Simulation summary

Q: What does r2SCAN give for SrAgSCl (P4/nmm)?
A: The theoretical band gap is 1.7 eV.

Q: What does HSE06 give for orthorhombic BeHgZnSe₃ (Imm2)?
A: The density is 6.207 g/cm³, the mean distance to the nearest neighbour is 2.404 Å, the lattice constant a is 3.954 Å, the lattice constant b is 3.962 Å, the lattice constant c is 17.48 Å and the mean distance from the Se site to its first shell of neighbours is 2.430 Å.

Task: estimate the HSE06+BSE result for rhombohedral K₂BaMo₂O₈ (R3̄m) (uniaxially strained by +2% along [11̄00]).
Answer: binding energy of the lowest direct exciton 2.636 eV, energy of the lowest bright exciton 3.704 eV and refractive index at 589 nm with excitons 1.838

Task: estimate the PBEsol result for LaIr (Cmcm).
Answer: electron-phonon coupling constant λ 0.155 and electrons' mean free path at 300 K 16.50 nm

Q: What does HSE06 give for PdAlO2 (P63/mmc)?
A: The density of states within about 0.2 eV of the Fermi level is 0.076 states/eV per atom.

Task: estimate the r2SCAN result for tetragonal InAsS₄ (I4̄).
Answer: static dielectric constant 9

Task: estimate the HSE06 result for monoclinic ordered PbSe₀.₈Te₀.₂ (C2/m) (uniaxially strained by -0.75% along [001]).
Answer: lowest optical phonon at the zone centre (negative if imaginary) 15.28 cm⁻¹

Q: What does AM05 give for VNi2 (Cmcm) (on the lattice of NbNi2)?
A: The density of states within about 0.4 eV of the Fermi level is 1.002 states/eV per atom.